Computed values

Q: What does r²SCAN give for RaOs2O6 (P-1, no. 2)?
A: The computed direct band gap is 0.49 eV.

Q: What does r²SCAN give for Sc2MnGa6 (Fm-3m, no. 225)?
A: The net magnetization is 0.27 μ_B/atom.